Calculated properties

Calculations on HF$_2$⁻-mediated Si–N bond breaking in the Si(NH$_2$)$_3$-NH$_2$ cluster model of silicon nitride in water (no extra explicit H2O, [etchant] = 1 M, associative mechanism) with ωB97M-V/C-PCM//B3LYP-D4 (remark: this method missed its lab check; with so few waters the separated reactants lie too high, so the etchant seems too reactive) yield a Gibbs energy of the reactant complex relative to the separated reactants (25 °C) of 21.9 kJ/mol, a Gibbs energy of the first transition state relative to the separated reactants (Si-F forms, 25 °C) of 72.8 kJ/mol, a Gibbs energy of the first intermediate relative to the separated reactants (adduct, 25 °C) of 7.4 kJ/mol, a Gibbs energy of the second intermediate relative to the separated reactants (adduct, 25 °C) of 7.6 kJ/mol, a Gibbs energy of the second transition state relative to the separated reactants (Si-N breaks, 25 °C) of 28.3 kJ/mol and a Gibbs energy of the product complex relative to the separated reactants (25 °C) of -42.0 kJ/mol.

Calculations on one impact of a neutral 25 eV Ar atom on initially clean buckled-dimer Si(100)-p(2×2) with 16.9 F atoms added per nm² (vertical incidence, aimed 0.1 Å from the highest Si, line passing 1.43 Å from an F at z = +0.7 Å and 1.53 Å from an F at z = +0.7 Å (z up from the top), slab 0 K) with PBEsol on r2SCAN geometries (remark: not checked against measurements; one trajectory, not a mean) yield a lasting energy change (of the relaxed slab and whatever left it, at rest, over the untouched slab and the free projectile) of 4.05 eV.

Calculations on the reaction Al(acac)2* + F* → Al vacancy + AlF(acac)2(g) at a top Al atom (originally bonded to 6 F) on α-AlF3(01-12) at its sixfold site (1.92 nm² cell) with r2SCAN+rVV10 (remark: not checked against measurements; a state may be metastable) yield a desorption energy of the etch product of 5.99 eV.

With PBEsol ΔSCF on r2SCAN+rVV10 geometries, we obtain for an Al atom (in AlCl; bonded to Cl, and to 3 O of the surface) of the adsorbed product of the step O-H* + O-AlMeCl* → (O)2AlCl* + CH4 (earlier: AlMe2Cl monomer binds at O-H and loses Me as CH4) on Ta$_2$O$_5$ (amorphous, 4.7 surface OH per nm²) (areal coverage of 0.79 per square nanometer) (remark: not checked against measurements; one small patch, and a learned potential made the glass; the surface is metastable, as it has a lower form; the product may have lower forms) a core-level Al 2p3/2 binding-energy shift (relative to Al bonded to 2 C and Cl in gaseous AlMe2Cl) of -1.34 eV.